DFT results

* cubic TmAu(100) on a monoclinic HZO(001) [ferroelectric hafnia (100)] substrate: r2SCAN+rVV10 shortest film–substrate distance 2.20 Å, interfacial dipole energy -0.49 eV
* monoclinic hafnium tritelluride (001)/orthorhombic SrN6(011) Schottky contact: r2SCAN+rVV10 with HSE06 band edges (remark: this method failed a lab check: a barrier's change between two metals on one substrate) electron injection barrier 2.81 eV, hole injection barrier 2.10 eV
* B2Ge2O7 in contact with 4H-SiC: r2SCAN with hybrid band edges (remark: a learned potential made the glass; this method failed a lab check: barrier for electrons) conduction band offset of B2Ge2O7 with respect to 4H-SiC 1.655 eV
* La2Ni3 on InAlP2(110): r2SCAN with HSE06 band edges (remark: this method failed its lab check) electron injection barrier 0.78 eV, hole injection barrier 1.45 eV
* CuAu(101)–Sn-ended strontium stannate (010) (orthorhombic perovskite type) interface: r2SCAN+rVV10 (remark: this method failed a lab check: a work of adhesion's change between two substrates) separation work 1.45 J/m², work of adhesion (limited to the metal's work of cohesion) 1.45 J/m², contact angle (CA) 88 degrees
* AgMg(110)–gallium nitride (10−10) (wurtzite type) interface: r2SCAN+rVV10 (remark: this method failed its lab check) separation work 1.59 J/m², work of adhesion (limited to the metal's work of cohesion) 1.59 J/m², contact angle (CA) 63 degrees
* silica(110) [I-42d]/cubic zinc sulfide (110) stack: r2SCAN+rVV10 with HSE06 band edges valence band offset of SiO2 with respect to ZnS -2.78 eV, conduction band offset of SiO2 with respect to ZnS 1.64 eV; vs experiment: the interface of SiO2 with ZnS: valence band offset 2.8 eV (ZnS's edge is the higher, (111) face)
* film of crystalline gold on alumina: r2SCAN meta-GGA (remark: a learned potential made the glass; this method failed its lab check) eWF 5.312 eV
* crystalline Rh on amorphous Al2O3: r2SCAN with HSE06 band edges (remark: a learned potential made the glass; doubtful) hole injection barrier 3.533 eV
* titanium dioxide (112) [I4_1/amd]/rhombohedral manganese titanate (01-12) stack: r2SCAN+rVV10 with HSE06 band edges valence band offset of TiO2 with respect to MnTiO3 -1.51 eV, conduction band offset of TiO2 with respect to MnTiO3 -1.28 eV
* I-42d AgAlSe2(101) on I-42d CuInSe2(101): r2SCAN+rVV10 (remark: not checked against measurements) valence band offset of AgAlSe2 with respect to CuInSe2 -0.91 eV, conduction band offset of AgAlSe2 with respect to CuInSe2 0.85 eV
* film of palladium silicide on F-terminated diamond(111): r2SCAN with HSE06 band edges (remark: this method failed its lab check) electron injection barrier 0.87 eV, hole injection barrier 4.43 eV